Simulation summary

At the PBEsol level, Mn diffusion along the coincidence interface of Cu(111) with C-terminated 3C-SiC(-1-1-1) (periodic interface cell with 13:9 surface cells, 13.9° between the lattices, SiC strain -1.4% × -1.4%) (remark: the same calculation in r2SCAN missed its lab check; an idealized interface) shows an Em of the substitutional Mn–Cu vacancy pair along [-101] of 0.96 eV and an Em of the substitutional Mn–Cu vacancy pair along [1-21] of 0.96 eV.
According to RPBE, Mn diffusion along the coincidence interface of Cu(111) with bcc Ta(110) (matched at 14:10 surface cells, rotated by 10.2°, Ta strained by 3.1% and -2.7%) (remark: the same calculation in r2SCAN missed its lab check; an idealized interface; may depend on the cell's width) has an Em of the substitutional Mn–Cu vacancy pair along [-101] of 0.95 eV and an Em of the substitutional Mn–Cu vacancy pair along [1-21] of 0.95 eV.
According to PBEsol, Mn diffusion along the Σ5 (310)[001] symmetric tilt grain boundary in fcc Cu (remark: the same calculation in r2SCAN missed its lab check) has an Em of the substitutional Mn–Cu vacancy pair along [001] of 1.10 eV, an Em of the substitutional Mn–Cu vacancy pair along [1-30] of 1.13 eV, a Mn interstitial(cy) migration barrier along [001] of 1.07 eV and a Mn interstitial(cy) migration barrier along [1-30] of 1.18 eV.